Simulation summary

DFT-HSE06 gives a (001) slab of WNbB (Cmcm, no. 63) (d_slab = 4.7 Å) an average DOS within approximately ±0.2 eV of the Fermi level of 0.292 states/eV per atom.
DFT-r2SCAN predicts that Sn substituting for P in Tl3PO4 (P63) (1 in 4) has a lattice parameter a of 8.619 Å, a lattice parameter c of 5.097 Å, an average distance from the dopant site to its 4 nearest neighbors of 1.958 Å and a volume change per atom of 2.345 %.
DFT-PBEsol gives the (11-20) surface of PtAuBi2 (R-3m) (8.0 Å film) a surface energy σ of 0.7 J/m^2.
LDA (VWN) predicts that AgIBr2 (C2/m, no. 12) (remark: doubtful: the gap is so narrow that the bands may be inverted) has a conduction-band effective mass of 0.40 m_e.
DFT (LDA) gives a (100) slab of ZrCaP (P4/nmm, no. 129) (d_slab = 10.3 Å) a vacuum work function of 3.5 eV.
DFT-r2SCAN predicts that the (100) surface of Ca2Cu2Ga (C2/c) (13.7 Å film) has a mean nearest-neighbour distance of 2.651 Å, a slab thickness d between the centres of the outermost atoms of 12.10 Å and a closest atom–atom distance of 2.398 Å.
optPBE-vdW predicts that TaNbCo4Al2 (P4/mmm) (remark: doubtful: it includes the strain energy of another functional's geometry) has an E_mix (ref. NbCo2Al and TaCo2Al, both Fm-3m) of -0.325 meV atom⁻¹.
r²SCAN+D3(BJ) gives magnesium on the hafnium site in HfS3 (P21/m, no. 11) (x_Mg = 12.5%) (remark: doubtful: the cells may be in different spin or electronic states, so their differences needn't come from the stated change) a total magnetic moment per cell of 2 Bohr magnetons and a maximum atom-resolved spin moment of 0.276 Bohr magnetons.
DFT-r2SCAN predicts that a (110) slab of WP2 (C2/m, no. 12) (d_slab = 8.7 Å) has a surface energy σ of 1.4 J/m^2.
DFT-HSE06 gives manganese on the tin site in Sn6SiO8 (F-43m, no. 216) (x_Mn = 8.33%) a lattice parameter a of 10.30 Å, an average distance from the dopant site to its 2 nearest neighbors of 1.977 Å and a volume change per atom of -2.241 %.
PET-MAD-S 1.6 (machine-learned potential) predicts that In3RhIr2TiZr2 (Amm2, no. 38) has a bulk modulus B_0 of 141 GPa.
HSE12s+SOC gives the (010) surface of Cu2HgSiS3Se (Cm) (11.6 Å film) an electron affinity of 4.5 eV.
rVV10 gives nitrogen on the sulfur site (site 1 of 4) in 6R-TaS2 (on 1 of 16 sublattice sites) (remark: doubtful: the cells may differ in a second way, such as a distortion that only some of them made, so their differences needn't come from the stated change) an average DOS within approximately ±0.4 eV of the Fermi level of 0.503 states/eV per atom.
DFT-HSE06 predicts that a neutral missing tellurium atom (site 5 of 10) in Ge4Bi3InTe10 (Pm, no. 6) (36-atom simulation cell, with respect to the elemental phases) (remark: doubtful: it includes the strain energy of another functional's geometry) has a formation energy E_f of 1.3 eV.
vdW-DF2 gives a (10-10) slab of GaNiZr (P-62m, no. 189) (d_slab = 11.8 Å) a theoretical band-gap energy of 0.0 eV.
DFT-r2SCAN predicts that Cd substituting for Ga in Sc2Ru4GaAl (P4/mmm) (1 in 4) has a lattice parameter a of 4.388 Å, a lattice parameter c of 6.213 Å, an average distance from the dopant site to its 8 nearest neighbors of 2.768 Å and a volume change per atom of 1.288 %.